First-principles data

[RPBE//rev-vdW-DF2] elementary step WO2Cl2* → WOCl2* + O* on tetragonal WSi2(112) (Si termination) with CH3 pre-adsorbed at 4.8 per nm², slab area 1.24 × 10⁻¹⁴ cm² per cell (remark: the surface itself rearranges; the layer rearranges into a higher form than its reference, and a lower one may exist; the saddle has no imaginary mode on a rigid slab; the reactant is unbound in this method, so this means little): activation barrier from the adsorbed reactant = 0.05 eV
[transition-state theory with Eckart tunneling on PBE0-D3(BJ)//ωB97X-D3(BJ)] gas-phase proton-transfer reaction InH2Cl + H2 → InH3 + HCl (remark: the same calculation in ωB97M-V missed its lab check on rates): log10 of the rate constant in cm³ molecule⁻¹ s⁻¹ (100 °C, high-pressure limit) = -27.3, log10 of the rate constant in cm³ molecule⁻¹ s⁻¹ (200 °C, high-pressure limit) = -23.9, log10 of the rate constant in cm³ molecule⁻¹ s⁻¹ (300 °C, high-pressure limit) = -21.8, log10 of the rate constant in cm³ molecule⁻¹ s⁻¹ (400 °C, high-pressure limit) = -20.2
[RPBE//PBE0-D3(BJ)] gas-phase reaction CH2CNCCH → CH2CN + CHC (remark: not checked against measurements): reaction enthalpy at 298 K = 353.4 kJ/mol
[HSE] α-quartz SiO2, magnesium on the silicon site complexed with germanium on the silicon site (MgSi–GeSi), lowest-energy structure taken separately for each charge (remark: depends on the cell's size; not checked against measurements): lowest principal value of the elastic dipole (positive if it expands the crystal) (charge 0) = -8.7 eV, middle principal value of the elastic dipole (positive if it expands the crystal) (charge 0) = 8.6 eV, highest principal value of the elastic dipole (positive if it expands the crystal) (charge 0) = 16.9 eV
[transition-state theory with Eckart tunneling on ωB97M-V//ωB97X-D3(BJ)] gas-phase proton-transfer reaction MoF5 + CH3OH → Mo(CH3O)F4 + HF (remark: this method missed its lab check on rates; overstated, as the saddle lies below the reactants): log10 of the reaction probability per collision (100 °C, high-pressure limit) = -2.8, log10 of the reaction probability per collision (200 °C, high-pressure limit) = -3.3, log10 of the reaction probability per collision (300 °C, high-pressure limit) = -3.6, log10 of the reaction probability per collision (400 °C, high-pressure limit) = -3.8
[optB88-vdW//rev-vdW-DF2] reaction CH3OH* → CH3* + OH* on Ru(0001) precovered with 1.3 dmbd per nm², 1.59 nm² cell, dmbd: 2,3-dimethylbutadiene (remark: the same calculation in rev-vdW-DF2 missed its lab check on clean surfaces' barriers; only an estimate, as no saddle converged): activation barrier from the adsorbed reactant = 1.28 eV, reverse activation barrier from the separately adsorbed products = 2.03 eV, energy of the transition state relative to the gas-phase reactant = 0.60 eV
[LAK on r²SCAN geometries] amorphous InZnO_x (In/Zn = 2/1), O atom (bonded to 2 In and 2 Zn at 2.03 to 2.16 Å), quenched structure 7, no defects (remark: such values missed their lab check; a learned potential made the glass): quadrupole coupling C_Q of ¹⁷O = -2.65 MHz
[rev-vdW-DF2//r²SCAN+rVV10] hydroxylated (111) surface of MgO bearing 13.1 bridging OH groups per nm², following replacement of 6.6 of these groups per nm² with bromine, reaction OH(surface) + 1/2 Br2(g) → Br(surface) + 1/2 O2(g) + 1/2 H2(g), periodic surface cell, 0.92 nm² in area (remark: not checked against measurements; a rebuilt layer, which a real surface needn't reach): mean reaction energy (from zero up to this coverage) = 2.25 eV
[LAK on r²SCAN geometries] amorphous oxide with a metal composition of In:Ga:Zn = 1:2:1, O atom (bonded to 3 In and 1 Ga; 2.67 Å from the defect) at interstitial H (charge -1; as H on metal; nearest metals Ga at 1.6 Å, Ga at 2.7 Å, Zn at 2.7 Å, Zn at 3.0 Å and Zn at 3.3 Å) (remark: such values missed their lab check; a learned potential made the glass; usually not the lowest form at this charge): quadrupole coupling C_Q of ¹⁷O = 2.75 MHz
[harmonic transition-state theory on r²SCAN+rVV10//rev-vdW-DF2] reaction cyclo[CCHCHCHCHCH]* → cyclo[CCCHCHCHCH]* + H* on Si/Ti-terminated C54-TiSi2(131) (axes a < b < c) (remark: the same calculation in rev-vdW-DF2 missed its lab check on barriers): log10 of the forward rate constant in s⁻¹ (200 °C) = 5.1, log10 of the forward rate constant in s⁻¹ (300 °C) = 6.5, log10 of the forward rate constant in s⁻¹ (400 °C) = 7.5, log10 of the backward rate constant in s⁻¹ (300 °C, per site at unit coverages) = 7.0
[HSE] 4H-SiC (space group P63mc), As on Si's site next to a vacancy of Si, in its lowest form at each charge (remark: not checked against measurements): change in formation energy at a hydrostatic volume change of -1.5% (charge -3, Fermi level at the valence band top) = 151 meV, change in formation energy at a hydrostatic volume change of +1.5% (charge -3, Fermi level at the valence band top) = -161 meV, change in formation energy at -2% biaxial strain in the (001) plane (charge -3, Fermi level at the valence band top) = 114 meV, change in formation energy at +2% biaxial strain in the (001) plane (charge -3, Fermi level at the valence band top) = -778 meV, change in formation energy at -1% strain under uniaxial stress along [100] in the most favourable orientation (charge -3, Fermi level at the valence band top) = -129 meV, change in formation energy at +1% strain under uniaxial stress along [100] in the most favourable orientation (charge -3, Fermi level at the valence band top) = -207 meV
[HSE] an Al vacancy near the interface of pseudomorphic Al0.5Ga0.5N on GaN(0001), 3.5 Å into the Al0.5Ga0.5N from interface 2, the N face, (000-1), of GaN against Al0.5Ga0.5N, at a site bonded to 4 N, Fermi level at the VBM of GaN, against fcc Al (remark: one site in one model; a hybrid's energy for a metal is a doubtful reference; not checked against measurements): formation energy (charge 0) = 9.69 eV, formation energy (charge -1) = 10.94 eV, formation energy (charge -2) = 12.63 eV, formation energy (charge -3) = 14.70 eV
[r²SCAN-D4/SMD//B3LYP-D4] the aqueous oxidation of the Si-H bond of Si(SiH3)(SnH3)(OH)-H (a cluster model of SiGeSn) by peracetic acid, 3 further explicit waters, etchant at 1 mol/L, multistep oxidation (remark: this method missed its lab check): log10 of the Eyring rate per bond in s⁻¹ (25 °C, 1 mol/L of etchant) = 2.2
[r²SCAN] amorphous GaZnO_x (Ga/Zn = 2/1), O atom (bonded to 1 Ga and 3 Zn; 3.44 Å from the defect) at an O vacancy holding two H (charge +2; as one H on metal and a hydroxyl; the missing O was bonded to 2 Ga and 1 Zn; nearest metals Zn at 1.7 Å, Ga at 1.8 Å, Ga at 3.1 Å, Ga at 3.3 Å and Ga at 3.3 Å) (remark: such values missed their lab check; a learned potential made the glass; includes a lasting rearrangement of the glass; the sign means little, as η is near 1): quadrupole coupling C_Q of ¹⁷O = 1.73 MHz, field-gradient asymmetry η = 0.96
[r²SCAN on PBEsol geometries] Mo3Si (space group Pm-3n), randomly placed interstitial O atoms, 6.2 per 100 lattice sites (remark: the interstitials may not be on their most stable site; not fully relaxed): density of states at the Fermi level = 0.47 states/(eV atom)
[r²SCAN] amorphous InGaO_x (In/Ga = 2/1), In atom (bonded to 5 O; to 6 O without the defect; 3.35 Å from the defect) at an O vacancy holding one H (charge -1; as H on metal; the missing O was bonded to 2 In and 1 Ga; nearest metals Ga at 1.5 Å, In at 2.0 Å, In at 2.6 Å, In at 3.2 Å and Ga at 3.2 Å) (remark: not checked against measurements; a learned potential made the glass; it may ionize in a larger cell; metals trap two of the electrons, and in HSE06 such forms are almost never as stable as charge +1; without the cell's charged background, about 0.2 eV higher per unit of positive charge; with the core hole its sign may differ): initial-state In 1s binding-energy shift (relative to its element's mean in the defect-free film) = -0.29 eV, initial-state In 1s binding-energy shift (relative to the same atom without the defect) = 0.17 eV
[r²SCAN] a C vacancy near the interface of nitrided SiO2 on the polar faces of 4H-SiC, 6.4 Å into the 4H-SiC from interface 1, the Si face, (0001), of 4H-SiC against nitrided SiO2, at a site bonded to 4 Si, Fermi level at the VBM of 4H-SiC, against graphite (remark: one site in one model; not checked against measurements): formation energy (charge +2) = 2.32 eV, formation energy (charge +1) = 3.35 eV, formation energy (charge 0) = 4.59 eV, formation energy (charge -1) = 6.87 eV, formation energy (charge -2) = 9.31 eV
[HSE] an O vacancy near the interface of amorphous Al2O3 on amorphous InGa3Zn2O8, 0.7 Å into the amorphous Al2O3 from interface 1 (remark: one site in one model; one charge is only metastable; includes a wider rearrangement of the stack; an unsure charge correction; a lower structure may be missing; this method missed its lab check): transition level above valence band of amorphous InGa3Zn2O8 (+2/+1) = 5.12 eV, transition level above valence band of amorphous InGa3Zn2O8 (+2/0) = 4.11 eV
[RPBE] cubic GaN (space group F-43m), sheared along [11-2] on (111), cell otherwise free to relax: true shear stress (at 21% shear strain) = 10.2 GPa, true shear stress (at 24.5% shear strain) = 11.2 GPa, true shear stress (at 28% shear strain) = 12.1 GPa, true shear stress (at 31.5% shear strain) = 13.0 GPa, true shear stress (at 35% shear strain) = 13.9 GPa, true shear stress (at 38.5% shear strain) = 14.8 GPa
[RPBE] perfect crystal of fcc Cu, strained in tension perpendicular to (11-1) at 0 K, lateral lattice vectors frozen, shear not allowed, minimal cell and hence no slip, tensile stress > 0: normal stress (at 0% strain) = 0.0 GPa, normal stress (at 3% strain) = 5.4 GPa, normal stress (at 6% strain) = 9.6 GPa, normal stress (at 9% strain) = 13.0 GPa, normal stress (at 12% strain) = 15.6 GPa, normal stress (at 15% strain) = 17.3 GPa
[RPBE] diffusion of the interstitial N along the coincidence interface of C54 TiSi2(001) with Ru(0001), matched at 1:3 surface cells, rotated by 29.9°, Ru strained by 2% and 1.4%, with a the shortest axis and c the longest (remark: the same calculation in r2SCAN missed its lab check; an idealized interface): migration barrier (along [110]) = 0.63 eV, migration barrier (in the plane, perpendicular to [110]) = 0.73 eV, migration barrier in the easiest direction minus the bulk's = -0.19 eV, migration barrier in the easiest direction minus the bulk's, plus the segregation energy = -0.48 eV
[PBE0-D3(BJ)//ωB97X-D3(BJ)] the gas-phase protolysis SiHF(CH3)2 + HF → SiHF2CH3 + CH4: reaction enthalpy at 298 K = -143.3 kJ/mol
[r²SCAN ΔSCF on r²SCAN+rVV10 geometries] fluorinated m-HfO2(-111) slab with 18.3 F atoms per nm² of surface, C atom (bonded to 3 H and N; one of 8 alike) of intact adsorbed Zr(NMe2)4, adsorbed at a surface density of 0.76 × 10¹⁴ per cm² (remark: not checked against measurements; the surface is metastable, as it has a lower form; a bond of the surface opens): core-level C 1s binding-energy shift (relative to C bonded to 3 H and N in gaseous Zr(NMe2)4, a mean over 8 such atoms) = 1.37 eV, initial-state part of the C 1s shift (relative to C bonded to 3 H and N in gaseous Zr(NMe2)4, a mean over 8 such atoms) = 2.16 eV, final-state (screening) part of the C 1s shift (relative to C bonded to 3 H and N in gaseous Zr(NMe2)4, a mean over 8 such atoms) = -0.79 eV
[PBEsol on HSE06 geometries] rutile TiO2 (space group P4_2/mnm), tantalum on the titanium site (TaTi), charge 0, spin 1/2, about C2v symmetry, nucleus: O with 3 Ti at 1.86 to 2.03 Å, 2.03 Å from the atom with the most spin, mean of 2 alike, the higher in isotropic coupling's size of 2 such (remark: the defect's images may have set the spin's place): isotropic ¹⁷O hyperfine coupling a = 3.93 MHz, axial ¹⁷O hyperfine coupling b (A∥ = a + 2b) = -1.74 MHz, net spin on the atom (in its Voronoi cell) = 0.010 electrons